Computed values

At the r2SCAN with HSE06's shift level, a-SiO₂-B₂O₃-MgO-Al₂O₃ (molar ratio 59.5:13.1:21.4:6) (remark: a learned potential made the glass) shows a calculated band gap energy by the Tauc method of 6.85 eV and a refractive index (633 nm) of 1.513.
At the r2SCAN with HSE06's shift level, amorphous La60Ti25Zr10Ta5 oxide (remark: a learned potential made the glass) shows a calculated band gap energy by the Tauc method of 4.81 eV and a refractive index (633 nm) of 2.112.
At the r2SCAN with HSE06's shift level, amorphous Zr50Ti33Si17 oxide (remark: a learned potential made the glass) shows a calculated band gap energy by the Tauc method of 4.33 eV and a refractive index (633 nm) of 2.128.
According to r2SCAN with HSE06's shift, amorphous Ti61Ge39 oxide (remark: a learned potential made the glass) has a calculated band gap energy by the Tauc method of 4.26 eV and a refractive index (633 nm) of 2.129.
At the r2SCAN with HSE06's shift level, amorphous Ta82Zr18 oxide (remark: a learned potential made the glass) shows a calculated band gap energy by the Tauc method of 4.68 eV and a refractive index (633 nm) of 2.127.
According to r2SCAN with HSE06's shift, amorphous Sb42As11Se47 (remark: a learned potential made the glass; this method failed a lab check: Tauc gap, between like materials) has a calculated band gap energy by the Tauc method of 1.01 eV.
At the r2SCAN with HSE06's shift level, amorphous Si–La–O–N (29.9 at.% Si, 8.4 at.% La, 40.1 at.% O and 21.6 at.% N) (remark: a learned potential made the glass) shows a calculated band gap energy by the Tauc method of 4.98 eV and a refractive index (633 nm) of 1.813.
At the r2SCAN with HSE06's shift level, a-Se₇₇Sb₁₇Ge₆ (remark: a learned potential made the glass; this method failed a lab check: Tauc gap, between like materials) shows a calculated band gap energy by the Tauc method of 1.40 eV.
At the r2SCAN with HSE06's shift level, amorphous Si50Al38B12 oxynitride with 14% N (remark: a learned potential made the glass) shows a calculated band gap energy by the Tauc method of 5.81 eV and a refractive index (633 nm) of 1.623.
At the r2SCAN with HSE06's shift level, a-HfO₂-Nb₂O₅-Bi₂O₃ (molar ratio 74.2:14.5:11.3) (remark: a learned potential made the glass) shows a calculated band gap energy by the Tauc method of 4.22 eV and a refractive index (633 nm) of 2.155.
At the r2SCAN with HSE06's shift level, amorphous Al74Zr26 oxide (remark: a learned potential made the glass) shows a calculated band gap energy by the Tauc method of 5.46 eV and a refractive index (633 nm) of 1.849.
At the r2SCAN with HSE06's shift level, a-Si₀.₆₁Al₀.₃₉O₀.₇₂N₀.₇₂ (remark: a learned potential made the glass) shows a calculated band gap energy by the Tauc method of 5.10 eV and a refractive index (633 nm) of 1.814.
According to r2SCAN with HSE06's shift, a-Si₀.₆₅Al₀.₃₅O₁.₂₈N₀.₃₆ (remark: a learned potential made the glass) has a calculated band gap energy by the Tauc method of 5.82 eV and a refractive index (633 nm) of 1.672.
At the r2SCAN with HSE06's shift level, a-Bi₂O₃-Ta₂O₅-ZrO₂ (molar ratio 43.5:30.4:26.1) (remark: a learned potential made the glass) shows a calculated band gap energy by the Tauc method of 3.99 eV and a refractive index (633 nm) of 2.259.
According to r2SCAN with HSE06's shift, a-SiO₂-B₂O₃-P₂O₅ (molar ratio 66.7:30:3.3) (remark: a learned potential made the glass) has a calculated band gap energy by the Tauc method of 8.16 eV and a refractive index (633 nm) of 1.459.
At the r2SCAN with HSE06's shift level, a-Ga₃₀Ge₂₀Se₅₀ (remark: a learned potential made the glass; this method failed a lab check: Tauc gap, between like materials) shows a calculated band gap energy by the Tauc method of 1.11 eV.
According to r2SCAN with HSE06's shift, a-TiO₂-GeO₂-Bi₂O₃ (molar ratio 49.7:34.7:15.6) (remark: a learned potential made the glass) has a calculated band gap energy by the Tauc method of 3.99 eV and a refractive index (633 nm) of 2.184.
At the r2SCAN with HSE06's shift level, a-SiO₂-La₂O₃-TiO₂-B₂O₃ (molar ratio 66.7:18.2:12.1:3) (remark: a learned potential made the glass) shows a calculated band gap energy by the Tauc method of 4.78 eV and a refractive index (633 nm) of 1.740.
At the r2SCAN with HSE06's shift level, a-Sb₃₆Te₃₀As₁₉P₁₅ (remark: a learned potential made the glass; this method failed a lab check: Tauc gap, between like materials) shows a calculated band gap energy by the Tauc method of 0.463 eV.
At the r2SCAN with HSE06's shift level, amorphous Si58K24B18 oxide (remark: a learned potential made the glass) shows a calculated band gap energy by the Tauc method of 6.54 eV and a refractive index (633 nm) of 1.472.
According to r2SCAN with HSE06's shift, amorphous Al91Hf9 oxide (remark: a learned potential made the glass) has a calculated band gap energy by the Tauc method of 6.01 eV and a refractive index (633 nm) of 1.724.
According to r2SCAN with HSE06's shift, a-Si₀.₅Al₀.₄B₀.₁O₀.₉₉N₀.₅₁ (remark: a learned potential made the glass) has a calculated band gap energy by the Tauc method of 5.24 eV and a refractive index (633 nm) of 1.728.
According to r2SCAN with HSE06's shift, amorphous Si91Sr9 oxide (remark: a learned potential made the glass) has a calculated band gap energy by the Tauc method of 7.18 eV and a refractive index (633 nm) of 1.499.
According to r2SCAN with HSE06's shift, a-Ge₂₀P₁₀Se₇₀ (remark: a learned potential made the glass; this method failed a lab check: Tauc gap, between like materials) has a calculated band gap energy by the Tauc method of 1.57 eV.
According to r2SCAN with HSE06's shift, a-Te₅₆Si₂₁Ag₁₅Se₈ (remark: a learned potential made the glass; this method failed a lab check: Tauc gap, between like materials) has a calculated band gap energy by the Tauc method of 0.608 eV.
At the r2SCAN with HSE06's shift level, a-Si₀.₉₅B₀.₀₅O₁.₄₄N₀.₃₆ (remark: a learned potential made the glass) shows a calculated band gap energy by the Tauc method of 5.91 eV and a refractive index (633 nm) of 1.547.
According to r2SCAN with HSE06's shift, a-Hf₀.₇Lu₀.₃O₀.₇₄N₀.₇₄ (remark: a learned potential made the glass) has a calculated band gap energy by the Tauc method of 3.06 eV and a refractive index (633 nm) of 2.451.
At the r2SCAN with HSE06's shift level, a-SiO₂-B₂O₃-Al₂O₃ (molar ratio 66.7:30:3.3) (remark: a learned potential made the glass) shows a calculated band gap energy by the Tauc method of 8.05 eV and a refractive index (633 nm) of 1.479.
According to r2SCAN with HSE06's shift, a-Se₅₃Sb₄₀As₇ (remark: a learned potential made the glass; this method failed a lab check: Tauc gap, between like materials) has a calculated band gap energy by the Tauc method of 1.15 eV.
According to r2SCAN with HSE06's shift, amorphous Si52K30P18 oxide (remark: a learned potential made the glass) has a calculated band gap energy by the Tauc method of 6.61 eV and a refractive index (633 nm) of 1.482.
At the r2SCAN with HSE06's shift level, a-SiO₂-K₂O-P₂O₅-Na₂O (molar ratio 66.7:20:8:5.3) (remark: a learned potential made the glass) shows a calculated band gap energy by the Tauc method of 6.18 eV and a refractive index (633 nm) of 1.477.
According to r2SCAN with HSE06's shift, a-Te₆₂Sb₃₈ (remark: a learned potential made the glass; this method failed a lab check: Tauc gap, between like materials) has a calculated band gap energy by the Tauc method of 0.630 eV.